DFT results

HSE06 + spin-orbit coupling gives electrons in BaLaCuSe2S (space group Cmcm) a Seebeck coefficient at 300 K (doping 1e+18 per cm³) of -416 μV/K, a Seebeck coefficient at 300 K (doping 1e+19 per cm³) of -224 μV/K and a Seebeck coefficient at 300 K (doping 1e+20 per cm³) of -73 μV/K. r²SCAN predicts that Sc3O (space group P6322) has a percent change of axes for 1 percent of volume (a) of 0.34 and a percent change of axes for 1 percent of volume (c) of 0.31.